Simulation summary

In3BP2As2 (Pmm2, orthorhombic) by DFT (LDA) → average volume per atom 22 Å³ per atom
RbNaGeAs2 (Ima2, orthorhombic) by HSE06@PBE → computed lowest direct band-gap energy E_dir 1.411 eV
YLuZr2O7 (Imma, orthorhombic) by MACE-MPA-0 (machine-learned potential) → average volume per atom 13 Å³ per atom
CoNiB2 (Amm2), +3% biaxial strain in the (001) plane by DFT-PBEsol → maximum distance from B to its first-shell neighbors 2.189 Å
LiCu7O4 (C2/m, monoclinic) by PBE+D4 (remark: doubtful) → hole eff. mass (directional harmonic avg.) 0.424 m0
Sc5AlN6 (C2/m, monoclinic), +1.6% biaxial strain in the (001) plane by DFT-PBE → average volume per atom 11 Å³ per atom
Li3Cr2SbO6 (C2/m, monoclinic) by DFT (r2SCAN) → largest local spin magnetic moment μ_spin 3.660 Bohr magnetons
NbMoRu6 (P4/mmm, tetragonal) by DFT-PBE → DOS near EF (about ±0.2 eV) 1.068 states/eV per atom